DFT results

| formula | space group | system | functional | CBM depth below vacuum [eV] |
|---|---|---|---|---|
| C6H15NO8 | P21 | (001) surface, ending in H (out of CH) over H, N, half a plane of H, half a plane of H, H, C, C (out of CH) and H2O, from the bulk band edges | DFT-HSE06 | -0.8 |